| compound | space group | case | method | remark | result | experiment |
|---|---|---|---|---|---|---|
| MgCd3S2TeSe | Pm | on the lattice of MgZn3S2TeSe | DFT-r2SCAN | - | hole conductivity effective mass (directional harmonic mean) 0.415 m_0 | - |
| TiSHBr | R3m | - | DFT (LDA) | - | hole conductivity effective mass (directional harmonic mean) 1.344 m_0 | - |
| Sr2Ca2Sb2Se | I4/mmm | - | DFT-PBEsol | - | hole conductivity effective mass (directional harmonic mean) 0.289 m_0 | - |
| Ba4SbTe2Br | I4/mmm | - | DFT-r2SCAN | - | hole conductivity effective mass (directional harmonic mean) 0.420 m_0; modulus of rigidity (Hill average) 16.41 GPa; isotropic Young's modulus in the Voigt–Reuss–Hill (VRH) scheme 41.14 GPa; elastic modulus C11 70.97 GPa; elastic modulus C12 8.70 GPa | - |
| tetragonal zinc orthotitanate | - | +0.75% isotropic strain within the (001) plane | DFT-r2SCAN | doubtful | hole conductivity effective mass (directional harmonic mean) 1.695 m_0 | - |
| post-aragonite CaCO3 | Pmmn | - | mTASK | doubtful | hole conductivity effective mass (directional harmonic mean) 1.493 m_0 | - |
| Mg2Cd8S6TeSe3 | Pm | - | DFT-r2SCAN | - | hole conductivity effective mass (directional harmonic mean) 0.533 m_0 | - |
| C10H18Br2N4S2Sn | P-1 | - | r²SCAN+D3(BJ) | doubtful: the cell's symmetry or starting geometry may have kept it from a lower structure | hole conductivity effective mass (directional harmonic mean) 3.479 m_0 | - |
| BaMgAg2Ta2O8 | P-3 | - | mBJ | doubtful | hole conductivity effective mass (directional harmonic mean) 2.752 m_0 | - |
| GaLuO3 | P2/m | - | DFT-PBEsol | doubtful | hole conductivity effective mass (directional harmonic mean) 2.372 m_0 | - |
| Cd3HgS4 | Amm2 | - | DFT-PBEsol | - | hole conductivity effective mass (directional harmonic mean) 0.177 m_0 | - |
| strontium aluminate | P21 | -1.5% isotropic strain within the (100) plane | DFT-PBEsol | doubtful | hole conductivity effective mass (directional harmonic mean) 6.753 m_0 | - |
| Mg2Hg3ZnS6 | P3m1 | 0.5 GPa | DFT-PBEsol | - | hole conductivity effective mass (directional harmonic mean) 0.271 m_0 | - |
| Sc2GeO5 | C2/c | ε_[010] = +1%, uniaxial | SG4 | doubtful | hole conductivity effective mass (directional harmonic mean) 2.698 m_0 | - |
| Cd6SSe2Te3 | Pmm2 | - | DFT-PBEsol | - | hole conductivity effective mass (directional harmonic mean) 0.132 m_0; modulus of rigidity (Hill average) 14.72 GPa; isotropic Young's modulus in the Voigt–Reuss–Hill (VRH) scheme 39.99 GPa; Voigt-Reuss-Hill Poisson ratio ν_VRH 0.359; speed of sound (longitudinal, polycrystalline) 3.432 km/s | - |
| bismuth selenide | P31c | +2% biaxial strain parallel to (10-10), zero out-of-plane strain | PBEsol+D3(BJ) | - | hole conductivity effective mass (directional harmonic mean) 1.068 m_0 | unstrained Bi2Se3 (R-3m): hole mass 0.25 m_e (density-of-states, from transport) |
| LiNbO3-type MgTiO3 | R3c | -1% biaxial strain in the (0001) plane | r²SCAN+rVV10 | - | hole conductivity effective mass (directional harmonic mean) 1.825 m_0; strain energy 2.564 meV atom⁻¹; average in-plane normal stress (+ tensile, − compressive) -4.103 GPa | - |
| BaGa4O7 | Pmn21 | -0.5% biaxial strain in the (001) plane | DFT-r2SCAN | - | hole conductivity effective mass (directional harmonic mean) 2.538 m_0; strain energy 0.334 meV atom⁻¹; average in-plane normal stress (+ tensile, − compressive) -0.508 GPa | - |
| Y2ScAlN4 | Pmmm | - | EV93 | - | hole conductivity effective mass (directional harmonic mean) 0.341 m_0 | - |
| Cs2GaH4F | P4/mmm | - | DFT-PBEsol | - | hole conductivity effective mass (directional harmonic mean) 0.680 m_0; modulus of rigidity (Hill average) 13.00 GPa; isotropic Young's modulus in the Voigt–Reuss–Hill (VRH) scheme 32.37 GPa; elastic modulus C11 40.79 GPa; elastic modulus C12 1.36 GPa | - |
| AlBiSe | Pnma | - | DFT-PBEsol | - | hole conductivity effective mass (directional harmonic mean) 0.258 m_0; median optical excitation energy 3.117 eV | - |
| Ca3TeO6 | R-3 | - | LAK | - | hole conductivity effective mass (directional harmonic mean) 2.401 m_0 | - |
| C12H12N2Se2 | P-1 | 3 GPa | DFT (LDA) | - | hole conductivity effective mass (directional harmonic mean) 1.290 m_0 | - |
| SbGaO3 | Cm | - | DFT-r2SCAN | - | hole conductivity effective mass (directional harmonic mean) 1.442 m_0; median optical excitation energy 7.415 eV | - |
| RuF2Cl2 | Cmmm | - | DFT-PBEsol | not the ground state; doubtful: the gap is so narrow that the bands may be inverted | hole conductivity effective mass (directional harmonic mean) 1.616 m_0 | - |
| YScCu2O4 | P-3m1 | -2.4% isotropic strain within the (0001) plane | DFT-PBEsol | doubtful | hole conductivity effective mass (directional harmonic mean) 1.598 m_0 | - |
| CsO2Cl | Cmcm | -3% isotropic strain within the (100) plane | DFT-r2SCAN | - | hole conductivity effective mass (directional harmonic mean) 2.090 m_0 | - |
| K3SbO4 | P-43n | - | DFT-r2SCAN | doubtful | hole conductivity effective mass (directional harmonic mean) 6.845 m_0 | - |
| Zn3CdGa2N2O4 | P1 | uniaxial [100] strain of +1.5%, laterally clamped | DFT-PBEsol | - | hole conductivity effective mass (directional harmonic mean) 0.381 m_0; strain energy 2.029 meV atom⁻¹; uniaxial stress (+ tensile, − compressive) 3.762 GPa | - |
| Ge3SnHf2O9 | P4/mmm | 1.5 GPa | DFT-PBEsol | - | hole conductivity effective mass (directional harmonic mean) 1.655 m_0 | - |
| cubic calcium metasilicate perovskite | Pm-3m | - | DFT-PBEsol | - | hole conductivity effective mass (directional harmonic mean) 0.858 m_0 | - |
| sodium chloride | R3m | -3% isotropic strain within the (11-20) plane | DFT-PBEsol | - | hole conductivity effective mass (directional harmonic mean) 1.998 m_0; strain energy 1.668 meV atom⁻¹; average in-plane normal stress (+ tensile, − compressive) -0.171 GPa | - |